DFT results

## monoclinic W3MoSe7Te in Cm, substitutional Ta on the W site (Ta_{W}) (site 1 of 3), on 1 of 6 sublattice sites
rev-vdW-DF2 results
computed maximum gap around the Fermi energy: 0.783 eV
computed E_LUMO − E_HOMO: 0.000 eV